First-principles data

Calculations on FeNi4In5 (P4/mmm) with SevenNet-l3i5 (machine-learned potential) yield a bulk modulus of 122 GPa.
With PBEsol, we obtain for the zirconium tin nitride Zr3SnN (Cmcm) a bulk modulus of 146 GPa.
With SevenNet-0 (machine-learned potential), we obtain for CoAgAu5 intermetallic (R3m) a bulk modulus of 113 GPa.
Calculations on the vanadium aluminum nitride V7AlN2 (Fm-3m) with HSE06 yield a bulk modulus of 246 GPa.
Calculations on the calcium strontium uranium oxide Ca2SrUO6 (R-3) with PBEsol+U+D4 yield a bulk modulus of 104 GPa.
With r2SCAN, we obtain for Sr2Cu2Cr2TeS5 (Pm) a bulk modulus of 61 GPa.
Calculations on Cr2Ir intermetallic (C2/m) with PET-OMat-S (machine-learned potential) yield a bulk modulus of 260 GPa.
Calculations on LiTiIrSn (F-43m) (on the lattice of LiHfIrSn) with r2SCAN yield a bulk modulus of 110 GPa.
With rev-vdW-DF2, we obtain for CoCl3 (R-3) a bulk modulus of 28 GPa.
With MACE-MPA-0 (machine-learned potential), we obtain for Ta2MoOs intermetallic (Fm-3m) a bulk modulus of 346 GPa.
With PBEsol, we obtain for hcp Cu (P63/mmc) a bulk modulus of 165 GPa. When Cu (Fm-3m) is measured, the bulk modulus is 140 GPa (293 K, soft).
Calculations on Ni5GeSi (P4/mmm) with PET-OMat-S (machine-learned potential) yield a bulk modulus of 184 GPa.
With PBEsol, we obtain for CdTiSO6 (P-31c) a bulk modulus of 144 GPa.
With PET-OMat-S (machine-learned potential), we obtain for the strontium titanium ruthenium oxide Sr2TiRuO6 (Fm-3m) a bulk modulus of 174 GPa.
Calculations on RhCu5 (P-3m1) with MACE-MPA-0 (machine-learned potential) yield a bulk modulus of 146 GPa.
With PBEsol, we obtain for the strontium palladium hydride SrPdH6 (R-3m) a bulk modulus of 38 GPa.